Calculated properties

We ran r2SCAN on substitutional Br on the S site at the (111) intrinsic stacking fault in zinc sulfide (ZnS) [F-43m, No. 216] (net charge +1 e) and found that its Q_Bader(Br), site nearest the fault plane is -0.58 e, its nearest-neighbour distance of Br at the site closest to the fault plane is 2.638 Å, its QTAIM charge of Br at a site remote from the fault is -0.57 e and its nearest-neighbor distance of Br far from the fault is 2.634 Å.